First-principles data

CdZn₄Te₄Se(010) (space group Imm2, #44), Zn-terminated, with Te, Te, Zn and CdSe beneath by r²SCAN+rVV10 => mean in-plane tensile surface stress 0.0 N/m
InGeTaS₅(11̄1) (space group P1̄, #2), S-terminated, with 2 S beneath by r²SCAN => mean in-plane tensile surface stress 0.1 N/m
SrAu3In3 (space group Pmmn), (121) surface, ending in In over 2 Au by r²SCAN => mean in-plane tensile surface stress 1.0 N/m
Ni2MnGa (space group I4/mmm), (101) surface, ending in half a plane of Mn over Ni by r²SCAN => mean in-plane tensile surface stress 1.8 N/m
Hf₆InN(32̄1̄2) (space group R3̄, #148), Hf₆InN-terminated, with Hf₆InN beneath by r²SCAN => mean in-plane tensile surface stress 2.1 N/m
ZrP₂S₆(201) (space group P4₂/m, #84), S-terminated, with S beneath by r²SCAN => mean in-plane tensile surface stress 0.0 N/m
SrSn(PO4)2 (space group C2/c), (100) surface, ending in half a plane of Sr over O by r²SCAN => mean in-plane tensile surface stress -0.8 N/m
Yb₂Ge(210) (space group Pnma, #62), Ge-terminated, with Yb beneath by r²SCAN => mean in-plane tensile surface stress 0.6 N/m
Hf2N (space group Pnnm), (100) surface, ending in Hf over N by r²SCAN => mean in-plane tensile surface stress 7.9 N/m
Mo₃S₄(011̄) (space group P1̄, #2), S-terminated, with S and 2 S beneath by r²SCAN => mean in-plane tensile surface stress 1.5 N/m
La₃Ga₄Al₂(001) (space group C2/m, #12), Ga-terminated, with La beneath by r²SCAN => mean in-plane tensile surface stress 0.5 N/m
MgHg₂S₃(100) (space group Imm2, #44), MgHg₂S₃-terminated, with MgHg₂S₃ beneath by r²SCAN+rVV10 => mean in-plane tensile surface stress 0.2 N/m